First-principles data

| Compound | Symmetry | Theory | Result |
|---|---|---|---|
| TiSi2–Ge(100) interface | - | r2SCAN with HSE06 band edges | barrier height ΦBn 0.390 eV; barrier height ΦBp 0.263 eV |
| TiMo3(015) surface | Immm | r2SCAN | E_surf 3.06 J m-2 |
| cubic ZnS(110)/OsAs2(001), lattice match 2 | - | r2SCAN+rVV10 | separation work 1.14 J m-2; d_min (film–substrate) 2.30 Å; interfacial dipole energy 0.304 eV |
| PtF4(010)/BaS(100) heterostructure | - | r2SCAN+rVV10 with HSE06 band edges | valence-band edge of PtF4 above that of BaS -1.55 eV; conduction-band edge of PtF4 above that of BaS -1.31 eV |